{"compound": "Sb substituting for Ga in free-standing monolayer GaTe", "method": "dielectric-dependent range-separated hybrid r²SCAN", "remark": "a charge is only barely stable", "most stable charge with Fermi level in mid gap [e]": 0.00, "highest stable charge [e]": 2, "lowest stable charge [e]": -2}
{"compound": "free-standing ML TiS3 with Ti incorporated on an interior S lattice site", "method": "HSE06", "most stable charge with Fermi level in mid gap [e]": 1, "highest stable charge [e]": 1, "lowest stable charge [e]": 0.00}
{"compound": "clean (110) surface of NiAl", "system": "Br atom (in Br3Si; bonded to Si, and to Al of the surface) of reacted SiBr4 (split into Br3Si (on Al and Ni) and Br (on Al and Ni)), coverage 1.08 × 10¹⁴ cm⁻²", "method": "r²SCAN ΔSCF on r²SCAN+rVV10 geometries", "remark": "not checked against measurements; other products may be lower", "core-level Br 3d5/2 binding-energy shift (relative to Br bonded to Si in gaseous SiBr4, after adding the adsorbate-free surface's work function) [eV]": -2.39, "initial-state part of the Br 3d5/2 shift (relative to Br bonded to Si in gaseous SiBr4, after adding the adsorbate-free surface's work function) [eV]": 0.10, "final-state (screening) part of the Br 3d5/2 shift (relative to Br bonded to Si in gaseous SiBr4, after adding the adsorbate-free surface's work function) [eV]": -2.49}
{"compound": "tungsten", "space_group": "Im-3m, cubic", "system": "V_W defect, supercell size increased to 250 sites", "method": "r2SCAN", "remark": "this method missed its lab check on diffusion in compounds, but not in pure metals", "migration barrier [eV]": 1.91}
{"compound": "gaseous BaS", "system": "name: barium monosulfide", "method": "binary-encounter-Bethe (BEB) theory on Hartree-Fock orbitals with an ωB97M-V threshold", "remark": "not checked against measurements; too low, as an outer core shell is left out", "total electron-impact ionization cross section at 8 eV [Å²]": 2.59, "total electron-impact ionization cross section at 10 eV [Å²]": 5.68, "total electron-impact ionization cross section at 12 eV [Å²]": 8.07, "total electron-impact ionization cross section at 15 eV [Å²]": 10.5, "total electron-impact ionization cross section at 20 eV [Å²]": 12.9, "total electron-impact ionization cross section at 30 eV [Å²]": 14.6}
{"compound": "CaPdSn2", "space_group": "Cmcm", "system": "r2SCAN structure, axes a < c < b", "method": "HSE06 + Boltzmann transport with a constant relaxation time", "remark": "the same calculation in r2SCAN missed its lab check on Hall coefficients for a constant mean free path; a component's sign depends on the scattering that is assumed", "ordinary weak-field Hall coefficient at 295 K (negative if electron-like) (field along a) [×10⁻¹⁰ m³/C]": 1.78, "ordinary weak-field Hall coefficient at 295 K (negative if electron-like) (field along b) [×10⁻¹⁰ m³/C]": 3.77, "ordinary weak-field Hall coefficient at 295 K (negative if electron-like) (field along c) [×10⁻¹⁰ m³/C]": 4.53, "ordinary weak-field Hall coefficient at 295 K (negative if electron-like) (averaged over directions) [×10⁻¹⁰ m³/C]": 3.36}
{"compound": "t-phase Hf0.5Zr0.5O2 (P42/nmc) with 6.25% Sb (cation-site basis) and 1.56% compensating O vacancies (O-site basis)", "system": "σ = 0, single SQS configuration, Hf15Zr15Sb2O63", "method": "r²SCAN+rVV10", "remark": "this method missed its lab check; the tetragonal cell is distorted, and is tetragonal only on average", "energy relative to the polar Pca21 phase [meV per formula unit]": 19.1}
{"compound": "H_i point defect near the interface of a-Al2O3 on a-SiO2", "system": "amorphous Al2O3 layer, 4.9 Å away from interface 2, bonded to 1 oxygen when the charge is +1 and to 2 aluminum when it is -1, Fermi level at the top of the valence band of amorphous Al2O3, with respect to H2 molecules", "method": "HISS", "remark": "one site in one model; the H stays a proton, with its electrons on the stack's own atoms; not checked against measurements", "formation energy (charge 0) [eV]": 2.32}